First-principles data

amorphous InGaZnO4 (cooled at 270 K/ps), O atom (bonded to 2 Ga and 1 Zn at 1.85 to 2.03 Å), defect-free, quenched sample 1 | LAK on r2SCAN geometries (remark: such values missed their lab check; a learned potential made the glass) | nuclear quadrupole coupling constant C_Q of ¹⁷O 4.56 MHz